Calculated properties

r²SCAN+rVV10 run on KNa₂RhBr₆ (R3, rhombohedral) finished: cell volume per atom = 29.1 Å³/atom
r²SCAN+rVV10 run on C12H11CdN5O6 (P-1) finished: cell volume per atom = 10.2 Å³/atom
r2SCAN run on Pd₃Cu₃Zn₂ (Pmmm, orthorhombic) finished: cell volume per atom = 13.2 Å³/atom
r2SCAN run on Na₄PmTb₃S₈ (R-3m, rhombohedral) finished: cell volume per atom = 23.1 Å³/atom